Simulation summary

PBEsol run on orthorhombic Ba2Te2Se3S (Amm2) finished: atomic volume = 30 Å³/atom
r2SCAN run on orthorhombic MoRuAl4 (Cmmm) finished: atomic volume = 14 Å³/atom
MEAM (force field) run on Co2Pd3 (R-3m) finished: atomic volume = 13 Å³/atom
HSEsol run on monoclinic CuAgZnSiSe2Te2 (C2) finished: atomic volume = 25 Å³/atom
PBEsol run on monoclinic Co6PdPtNi (Cm) finished: atomic volume = 11 Å³/atom
PBEsol run on orthorhombic Cu4Bi4Hf2O8Se3S (Amm2) finished: atomic volume = 15 Å³/atom
PET-MAD-S 1.6 (machine-learned potential) run on trigonal Fr4K2ICl5 (P-3m1) finished: atomic volume = 42 Å³/atom
PET-OMat-S (machine-learned potential) run on UWB4 (Cmmm) finished: atomic volume = 10 Å³/atom
HSE06 run on orthorhombic Au9Cu2Ag (Cmmm) finished: atomic volume = 17 Å³/atom
MACE-MPA-0 (machine-learned potential) run on trigonal PdAs2O6 (P-31m) finished: atomic volume = 11 Å³/atom
PBEsol run on rhombohedral ordered In0.8Ga0.2As (R3m) finished: atomic volume = 27 Å³/atom
PET-OMat-S (machine-learned potential) run on CoNi2Cu2 (C2) finished: atomic volume = 11 Å³/atom